ωB97X-D3(BJ) gives gaseous H2S2⁻ (doublet, anion of: disulfane) a Hirshfeld charge per SH group of -0.50 e and an integrated spin density per SH group (Hirshfeld partitioning) of 0.50.